Computed values

cubic Ba$_4$CrNb$_3$O$_{12}$ [Im$\bar{3}$m, cubic]; r2SCAN+U; calculated band gap of the insulating spin channel: 2.83 eV
rhombohedral PuCm$_6$O$_{12}$ [R$\bar{3}$, rhombohedral]; r2SCAN meta-GGA; calculated band gap of the insulating spin channel: 3.14 eV
monoclinic BaAgRu$_2$O$_8$ [C2/m, monoclinic]; r2SCAN meta-GGA; calculated band gap of the insulating spin channel: 1.49 eV
rhombohedral CuMn$_4$PaS$_8$ [R3m, rhombohedral]; r2SCAN meta-GGA; calculated band gap of the insulating spin channel: 1.34 eV
monoclinic Am$_2$ClF$_6$ [C2/m, monoclinic]; r2SCAN meta-GGA; calculated band gap of the insulating spin channel: 3.86 eV
orthorhombic UNb$_2$O$_7$ [Cmcm, orthorhombic]; r2SCAN+U; calculated band gap of the insulating spin channel: 2.75 eV
monoclinic LiTi$_2$Br$_8$ [C2/m, monoclinic]; r2SCAN+U+rVV10; calculated band gap of the insulating spin channel: 3.38 eV
double perovskite Ca$_2$CrReO$_6$; r2SCAN+U; calculated band gap of the insulating spin channel: 2.06 eV